First-principles data

Ti₃PtGa₂ (space group #123) was studied in r²SCAN, where its real part of the dielectric constant at a wavelength of 633 nm equals 3.0 and its ε_2 at 633 nm equals 22.
Within r²SCAN+U, Li₂NiTiO₄ (space group #10) is found to have a formation energy per atom of -2.4 eV per atom.
Within r²SCAN+rVV10 shifted to the HSE06 gap, Rb3TbHo2Se6 (space group C2/m) is found to have a static refractive index n(0) of 2.27, a high-frequency dielectric constant ε_∞ of 5.14, a refractive index n (λ = 589 nm) of 2.41, a long-wavelength birefringence of 0.105, a birefringence Δn at 589 nm of 0.144 and an Abbe's number of 11.
Hg₃GaBr (space group #5) was studied in r²SCAN+rVV10, where its Hg 5d orbital occupancy per atom equals 9.9, its Hg 5d-band center vs. E_F (occupied states) equals -7.28 eV, its Ga 4s orbital occupancy per atom equals 1.7, its Ga 4s-band center vs. E_F (occupied states) equals -5.91 eV, its Ga 4p orbital occupancy per atom equals 2.3 and its Br 4p orbital occupancy per atom equals 5.5.
Within r²SCAN, Mg₂Pt₃Ga (space group #166) (remark: metallic, and in good metals electrons carry most of the heat) is found to have a Pugh's ductility index (B/G) of 2.26, a longitudinal speed of sound of 4.57 km s⁻¹, a transverse sound velocity of 2.41 km s⁻¹, a mean sound speed of 2.70 km s⁻¹, a θ_Debye of 315 K and a κ_L,min of 0.80 W m-1 K-1.
Ba₂Au₆Sn₃ (space group #189) was studied in r²SCAN (remark: elastically unstable), where its stiffness coefficient c11 equals 90.1 GPa, its stiffness coefficient c12 equals 65.7 GPa, its stiffness coefficient c13 equals 33.0 GPa, its stiffness coefficient c33 equals 54.1 GPa and its stiffness coefficient c44 equals -19.7 GPa.
Within r²SCAN, Sr₂IrAgC (space group #123) is found to have a total DOS at the Fermi energy calculated with SOC of 0.35 per eV per atom.
Bi₃MnS₆ (space group #11) was studied in r²SCAN, where its maximum spin moment within an atomic sphere equals 3.65 μ_B.